Simulation summary

- Ge5SnS4Se2 (space group P-3m1): HISS (remark: doubtful: the gap is so narrow that the bands may be inverted) hole eff. mass (directional harmonic avg.) 0.054 m0
- calcium cadmium zinc sulfide CaCdZn2S4 (space group Amm2): vdW-DF2 hole eff. mass (directional harmonic avg.) 0.406 m0
- LiTlBr2 (space group Cmcm): WC hole eff. mass (directional harmonic avg.) 0.694 m0
- Mg4ZnO5 (space group Immm): WC hole eff. mass (directional harmonic avg.) 2.190 m0, G_H 111.4 GPa, Young's modulus E in the Hill approximation 268.3 GPa, Hill-averaged Poisson ratio 0.204, longitudinal wave speed c_L in a polycrystal 8.439 km/s